{"formula": "Ta3NiB3", "sg": "Cmcm, No. 63", "xc": "r2SCAN", "states at the Fermi level [per eV per atom]": 0.47}
{"formula": "Y4ZnSe3", "sg": "Pm-3m, No. 221", "xc": "r2SCAN", "states at the Fermi level [per eV per atom]": 0.44}
{"formula": "BaAg2Sn2", "sg": "C2/m, No. 12", "xc": "r2SCAN", "states at the Fermi level [per eV per atom]": 0.35}
{"formula": "CuNiPdSe4", "sg": "Imma", "xc": "r2SCAN", "states at the Fermi level [per eV per atom]": 0.42}